Compound	Space group	System	Theory	Remark	Result
interstitial W solute atom in hydrogenated amorphous silicon carbonitride SiCN:H (21% H)	-	q = 0, cell-to-cell mean	r²SCAN	the glass is a bond-switching model	q_Bader(W) at the migration saddle 1.01 e; net spin moment at the migration saddle point 1 μ_B; minimum W–neighbour separation at the saddle point of the migration path 2.04 Å; distortion energy of the amorphous matrix at the saddle point for migration 5.56 eV
clean W(110)	-	surface W atom (bonded to 10 W, and to Nb and Cl of the adsorbate; level with the adsorbate-free surface's top heavy atom; one of 4 alike) beside reacted NbCl5 (split into Cl2Nb (on W) and 3 × Cl (on W)), surface coverage 0.88 nm⁻²	r2SCAN on r2SCAN+rVV10 geometries	other products may be lower	Bader charge on W in the ground state 0.03 e; Bader charge on core-ionised W, counting the hole's positive charge -0.56 e; full span of initial-state W 4f7/2 XPS shifts within the set of like atoms (highest − lowest) 0.33 eV
2H-WSe2	P63/mmc	N on Se's site next to Nb on W's site, 2H polytype, at the measured lattice, charge 0	r²SCAN	-	average Bader charge of 2 W atoms 2.4 Å from the defect center 1.31 e; atoms-in-molecules (AIM) charge of one selenium atom 2.5 Å from the defect's center -0.57 e; average Bader charge of 2 Se atoms 2.8 Å from the defect center -0.61 e; average Bader charge of 2 Se atoms 3.3 Å from the defect center -0.61 e; average Bader charge of 2 W atoms 3.5 Å from the defect center 1.09 e; average Bader charge of 2 Se atoms 3.5 Å from the defect center -0.56 e
amorphous Al2O3 film between (110)-oriented tungsten electrodes	-	W atom (bonded to 1 O at 2.12 Å and 10 W at 2.67 to 3.23 Å; in the electrode's outer plane) in a stack	r²SCAN	one small model of the interface; the stack has a lower, rebuilt form	Bader charge on W in the ground state 0.28 e